Calculated properties

formula; symmetry; functional; ΔH_f [eV/atom]
Zr(SCN)2S; No. 12; r²SCAN+rVV10; -0.38
InSeI; No. 62; HSE06+D3; -0.60
HoTl2In4; Cmmm; r²SCAN; -0.27
Zr3CdO; No. 221; r²SCAN; -1.16
Cs2BiReO6; No. 156; r²SCAN; -1.68
CaIn5Sn2; P4/mmm; r²SCAN; -0.16
ZnNi4O5; No. 87; r²SCAN; -1.24
chalcopyrite CuGaS2; -; r²SCANh; -0.76
CaGa2O4; Fd-3m; HSE; -2.22
Lu6YOs3; No. 186; r²SCAN; -0.26
CsAlTe2; No. 140; r²SCAN+rVV10; -0.98
TcSb2; No. 140; r²SCAN; 0.08
NaLaS2; No. 141; r²SCAN; -2.13
Rb2SrTa2O7; No. 139; r²SCAN; -2.98
HfTaTe6; No. 6; r²SCAN+rVV10; -0.51
Zn2P2S6; C2/m; r²SCAN+rVV10; -0.53